crystal; symmetry; case; functional; remark; result; experimental value
In2Cu2BiSb; P-4m2; -; WC; -; computed band gap 0.00 eV; -
Pd3Te4; C2/m; -; HSE06+D3(BJ); -; computed band gap 0.00 eV; Pd1.5Te2 (alloy): band gap 0 eV (a metal, no gap)
KAt; Fm-3m; neutral At vacancy, 32-atom cell; r2SCAN meta-GGA; -; "net spin moment of the cell 1 μB; largest spin moment on one atom 0.025 μB"; -
Ti6C2N; P42/mnm; (100) face, 9.9 Å film; r2SCAN meta-GGA; -; surface energy 2.91 J/m2; -
NiTaO4; I41md; -; SOGGA; -; largest spin moment on one atom 0.782 μB; -
Zr4TiNbN6; P3m1; -; GGA-PBEsol; -; density of states within about 0.4 eV of the Fermi level 0.374 states/eV per atom; -
SrAgCu; I-4m2; -; PET-MAD-S 1.6 (machine-learned potential); -; formation energy -0.14 eV/atom; -
WMoS3Se; -; free-standing 2D crystal; HSE06 hybrid DFT; -; "computed widest gap near the Fermi level 2.266 eV; computed gap between filled and empty levels 2.266 eV"; -
Zr6B2CS3; C2/m; (100) face, 15.0 Å film; HSE06 hybrid DFT; -; computed band gap 0.00 eV; -
UMn4P2; P42/mnm; (001) face, 5.4 Å film; MACE-MPA-0 (machine-learned potential); -; surface energy 2.08 J/m2; -
Ba3In5; P63/mmc; Pb substituting for In (3-fold site), 1 in 20; r2SCAN meta-GGA; -; density of states within about 0.4 eV of the Fermi level 0.467 states/eV per atom; -
HfRhCuZn; F-43m; (110) face, 4.4 Å film; GGA-PBEsol; -; computed band gap 0.00 eV; -
Ga3BN3P; P3m1; (11-20) surface, 7.9 Å film; vdW-DF2; doubtful: it includes the strain energy of another functional's geometry; surface energy 1.28 J/m2; -
CaIr2Sn2; P4/nmm; (110) face, 6.5 Å film; HSE06 hybrid DFT; -; density of states within about 0.2 eV of the Fermi level 0.377 states/eV per atom; -
HfTaTeSSe2; C2/m; -; PET-MAD-S 1.6 (machine-learned potential); doubtful: it includes the strain energy of another functional's geometry; formation energy -1.13 eV/atom; -
Nb5Se4; I4/m; Li substituting for Nb (7-fold site), 1 in 15; GGA-PBEsol; -; substitution energy -0.57 eV; -
CsMo3Te3; -; thin (10-10)-oriented layer, about 9 Å thick, with Rb for the outermost Cs; GGA-PBEsol; -; "mean distance to the nearest neighbour 2.835 Å; height between the outermost atoms 5.992 Å; distance from a replaced site to the nearest atom of the rest of the film 3.552 Å"; -
K2AuAgO4; Amm2; (010) face, 10.7 Å film; DFT-LDA; -; ionization potential 4.05 eV; -
Mn2Zn5Ga; Pbam; In_Ga, 1 in 4; GGA-PBEsol; -; "lattice constant a 5.351 Å; lattice constant b 10.70 Å; lattice constant c 3.737 Å; mean distance from the doped site to its 12 nearest neighbours 2.726 Å; change in volume per atom 1.833 %"; -
Sn3ZnO4; Amm2; -; r2SCAN meta-GGA; doubtful: it includes the strain energy of another functional's geometry; formation energy -1.32 eV/atom; -
Ag7Cu; P4/mmm; (110) face, 4.0 Å film; r2SCAN meta-GGA; -; "mean distance to the nearest neighbour 2.734 Å; distance between the film's outermost nuclei 2.105 Å; shortest distance between two atoms 2.581 Å"; -
HfRhCoIn; I-4m2; Pd substituting for Rh, 1 in 8; GGA-PBEsol; -; "lattice constant a 4.465 Å; lattice constant c 6.299 Å; mean distance from the doped site to its 8 nearest neighbours 2.744 Å; change in volume per atom 0.324 %"; -
Ni2Al2Se5; P-3m1; free-standing 2D crystal, 2 layers; r2SCAN+rVV10; "not the ground state; doubtful"; density of states within about 0.2 eV of the Fermi level 0.382 states/eV per atom; -
Sr3SSe2; P-3m1; -; HSE06 hybrid DFT; -; "lattice constant a 4.377 Å; lattice constant c 10.73 Å"; -